Computed values

| formula | symmetry | method | result |
|---|---|---|---|
| CsKFe2Cl8 | C2/m | r²SCAN+U+rVV10 | largest sphere-integrated spin magnetic moment 3.90 μB |
| MnRbSe2 | I-4m2 | r²SCAN+rVV10 | Mn-3d N(EF) per eV per Mn atom 0.35; Se-4p N(EF) per eV per Se atom 0.62 |